First-principles data

Mn2B (manganese boride) [I4/mcm, #140], (001) in-plane biaxial strain of +3% | r²SCAN+rVV10 | N(E) within ~0.2 eV of EF: 0.782 states/eV per atom
chalcopyrite LiGaSe2, in the LiAlSe2 lattice | r²SCAN | direction-averaged hole mass mh (harmonic mean): 0.487 m₀